Simulation summary

Formula  Space group  Method  Unscreened intraband plasma energy [eV]  Lowest principal unscreened plasma frequency [eV]  Lowest plasmon excitation energy [eV]  Total solar absorptance of an opaque surface [%]  Luminous transmittance of a 10 nm thick film [%]  Spectral width of the hyperbolic regime [eV]
Ca2PaRh2  C2/c  r2SCAN  2.31  1.76  12.76  49  33  0.00